Simulation summary

| Formula | System | Method | Remark | Result |
|---|---|---|---|---|
| clean (110) surface of GaAs | Ta atom (bonded to 5 Cl, and to As of the surface) of intact adsorbed TaCl5, surface coverage 0.74 nm⁻² | PBEsol ΔSCF on r²SCAN+rVV10 geometries | not checked against measurements; less sure, as electrons probably drifted into a level that the hole pulls down; less sure for a transition metal in a compound | Ta 4f7/2 binding energy shift relative to Ta bonded to 5 Cl in gas-phase TaCl5 -2.75 eV |
| clean, distorted cubic TaN(100) surface | surface Ta atom (bonded to 5 N, and to O of the adsorbate; 0.7 Å below the adsorbate-free surface's top heavy atom; one of 2 alike) beside intact adsorbed W(CO)6, surface coverage 0.65 nm⁻² | r²SCAN ΔSCF on r²SCAN+rVV10 geometries | its lab check passed, but had no case like this; the thin slab distorts; the surface is metastable, as it has a lower form; a lower magnetic state wasn't used; the slab is probably too thin, so it may be 0.4 eV off | Ta 4f7/2 BE shift from the substrate signal 0.08 eV; initial-state term of ΔEB(Ta 4f7/2) relative to the substrate line -0.03 eV; final-state term of ΔEB(Ta 4f7/2) relative to the substrate peak 0.11 eV |
| a-SiO2 (4.1 OH/nm²) | Ta atom (in C6H18N3Ta; bonded to 3 N, and to 2 O of the surface) of the adsorbed product of the step O-H* + O-Ta(NMe2)4* → (O)2Ta(NMe2)3* + HNMe2 (earlier: Ta(NMe2)5 binds at O-H and loses NMe2 as HNMe2), surface coverage 0.69 nm⁻² | HSE06 ΔSCF on r²SCAN+rVV10 geometries | not checked against measurements; one small patch, and a learned potential made the glass; the surface is metastable, as it has a lower form; the product may have lower forms; less sure for a transition metal in a compound | core-level Ta 4f7/2 binding-energy shift relative to Ta bonded to 5 N in gaseous Ta(NMe2)5 1.19 eV |